Calculated properties

With DFT-r2SCAN, we obtain for LaRhAl4Si2 (P4/mmm) a ρλ along the worst axis of 29.4 ×10⁻¹⁶ Ω m². With DFT-r2SCAN, we obtain for Ca3Pt2Ga2 (Pbcm) an electronic density of states at the Fermi level N(E_F) of 0.37 per eV per atom.